formula, symmetry, case, functional, density of states within about 0.4 eV of the Fermi energy [states/eV per atom]
MgLaRh4, F-43m, "neutral antisite Rh on the La sublattice, 24 atoms/cell", MS-PBEl, 0.911